compound  symmetry  system  measured  method  remark  specific surface energy [J/m2]
WP2  Cmc21  (010) surface, 11.1 Å film  -  DFT-LDA  -  1.82
tetragonal CdO  P42/mnm, no. 136  (0 0 1) surface plane, 3.6 Å slab  CdO (Fm-3m): mean surface energy 0.5 J/m² (rough surface enthalpy from heat of dissolution of powder, heat of solution calorimetry)  CHGNet 0.3.0 (machine-learned potential)  -  0.62
Li2LuCl5  I4/m  (100) surface, 8.1 Å film  -  DFT-LDA  -  0.50
orthorhombic ordered W0.5Mo0.5  Cmme, no. 67  (1 1 0) surface plane, 7.7 Å slab  -  PBE+rVV10L  doubtful: it includes the strain energy of another functional's geometry  3.65
monoclinic W2MoSi4Ge2  C2, no. 5  (0 0 1) surface plane, 6.7 Å slab  -  r2SCAN meta-GGA  doubtful: it includes the strain energy of another functional's geometry  1.77
rhombohedral CaSiGe  R3m, no. 160  (11-20) surface plane, 9.7 Å slab  -  PET-OMat-S (machine-learned potential)  -  0.86
rhombohedral ordered Mg0.5Cd0.25Zn0.25O  R-3m, no. 166  (11-20) surface plane, 4.6 Å slab  -  DFT (PBEsol)  -  1.82
rhombohedral AlTaCSi  R3m, no. 160  (11-20) surface plane, 9.2 Å slab  -  r2SCAN meta-GGA  doubtful: it includes the strain energy of another functional's geometry  1.90